Calculated properties

Zr$_3$NbPd$_2$ (space group #123) | DFT-r2SCAN | reflectance (450 nm): 51 % | reflectance (550 nm): 60 % | reflectance (633 nm): 64 % | reflectance (650 nm): 65 %